With DFT (r2SCAN), we obtain for the (001) facet of Co$_2$Pd$_2$Pt intermetallic in No. 123 a DFT-r2SCAN adsorption energy of atomic oxygen of 1.41 eV.
Calculations on the (011) facet of Cu$_2$Co$_2$Te$_5$Se in No. 59 (slab: large) with DFT (r2SCAN) yield a DFT-r2SCAN adsorption energy of atomic oxygen of 1.31 eV, an OH adsorption energy using the regularized-restored SCAN (r²SCAN) functional of 0.27 eV and a r2SCAN adsorption energy of O relative to that of OH of 1.04 eV.
Calculations on the (001) facet of Fe$_2$CoPd$_2$ intermetallic in No. 139 (slab: large) with DFT (r2SCAN) yield a DFT-r2SCAN adsorption energy of atomic oxygen of 1.29 eV.
With DFT (r2SCAN), we obtain for the (11$\bar{2}$2) facet of low-temperature phase manganese bismuth in No. 194 (slab: large) a DFT-r2SCAN adsorption energy of atomic oxygen of 0.12 eV.
Calculations on the (001) surface of Co3Rh2Pd4 in Cm (slab: large) with DFT (r2SCAN) yield a DFT-r2SCAN adsorption energy of atomic oxygen of 1.55 eV.
Calculations on the (0001) surface of CsNb16C8P4Se8 in P-6m2 (slab: large) with DFT (r2SCAN) yield a DFT-r2SCAN adsorption energy of atomic oxygen of 2.34 eV.
With DFT (r2SCAN), we obtain for the (115) facet of Co$_7$Ir$_3$ intermetallic in No. 38 a DFT-r2SCAN adsorption energy of atomic oxygen of -0.33 eV.
Calculations on molybdenum boride (Mo$_3$B$_2$) in No. 127 (slab: large) with DFT (r2SCAN) yield a DFT-r2SCAN adsorption energy of atomic oxygen of -1.62 eV.
With DFT (r2SCAN), we obtain for the (10$\bar{1}$0) facet of Co$_3$Ga intermetallic in No. 194 (slab: large) a DFT-r2SCAN adsorption energy of atomic oxygen of 0.19 eV.
Calculations on the (110) surface of B2 FeCo in Pm-3m (slab: large) with DFT (r2SCAN) yield a DFT-r2SCAN adsorption energy of atomic oxygen of -0.87 eV.
With DFT (r2SCAN), we obtain for the (0001) facet of FeCo$_{11}$ intermetallic in No. 164 (slab: large) a DFT-r2SCAN adsorption energy of atomic oxygen of -0.51 eV.
With DFT (r2SCAN), we obtain for the (001) surface of Co3Ni2Pt in C2 (slab: large) a DFT-r2SCAN adsorption energy of atomic oxygen of 0.76 eV.
Calculations on the (103) facet of calcium neodymium nickel phosphide (CaNdNi$_4$P$_4$) in No. 123 with DFT (r2SCAN) yield a DFT-r2SCAN adsorption energy of atomic oxygen of -1.05 eV, a DFT-r2SCAN adsorption energy of atomic carbon of 3.59 eV and a r²SCAN adsorption energy difference ΔE_C* − ΔE_O* of 4.64 eV.
Calculations on the (101) facet of FeGa intermetallic in No. 123 (slab: large) with DFT (r2SCAN) yield a DFT-r2SCAN adsorption energy of atomic oxygen of -0.13 eV.
With DFT (r2SCAN), we obtain for the (111) facet of L12 TaCo$_3$ in No. 221 a DFT-r2SCAN adsorption energy of atomic oxygen of -1.28 eV.
Calculations on hafnium titanium carbide (Hf$_5$TiC$_6$) in No. 12 with DFT (r2SCAN) yield a DFT-r2SCAN adsorption energy of atomic oxygen of -0.19 eV.
With DFT (r2SCAN), we obtain for the (102) facet of Pt$_2$FeAl intermetallic in No. 123 a DFT-r2SCAN adsorption energy of atomic oxygen of -0.27 eV, a DFT-r2SCAN adsorption energy of atomic carbon of 2.70 eV and a r²SCAN adsorption energy difference ΔE_C* − ΔE_O* of 2.97 eV.
Calculations on the (100) facet of Rh$_2$FeGa intermetallic in No. 4 with DFT (r2SCAN) yield a DFT-r2SCAN adsorption energy of atomic oxygen of 0.47 eV.
With DFT (r2SCAN), we obtain for the (110) surface of PtAg2S in Cmcm (slab: large) a DFT-r2SCAN adsorption energy of atomic oxygen of 1.71 eV, an OOH adsorption energy using the regularized-restored SCAN (r²SCAN) functional of 3.56 eV and a r2SCAN adsorption energy of O relative to that of OOH of -1.84 eV.
Calculations on the (100) surface of CoNi3Pt2 in C2/m (slab: large) with DFT (r2SCAN) yield a DFT-r2SCAN adsorption energy of atomic oxygen of 1.01 eV.
Calculations on the (0001) facet of PbTa$_2$PS$_2$ in No. 187 (slab: large) with DFT (r2SCAN) yield a DFT-r2SCAN adsorption energy of atomic oxygen of 1.07 eV.
Calculations on the (001) facet of Ti$_3$BeGe$_4$Sb$_2$ in No. 129 (slab: large) with DFT (r2SCAN) yield a DFT-r2SCAN adsorption energy of atomic oxygen of -0.27 eV.
With DFT (r2SCAN), we obtain for the (100) facet of NbO-type tungsten mononitride (slab: large) a DFT-r2SCAN adsorption energy of atomic oxygen of -0.78 eV.
With DFT (r2SCAN), we obtain for the (0001) facet of CoZn$_2$ intermetallic in No. 164 (slab: large) a DFT-r2SCAN adsorption energy of atomic oxygen of 0.38 eV.